Computed values

When Ba2ZnBi5 (I4mm) is calculated with r2SCAN+rVV10, the formation energy is -0.5 eV per atom. We ran r2SCAN+rVV10 on Rb2AgLuI6 (Fm-3m) and found that its formation energy is -1.3 eV per atom.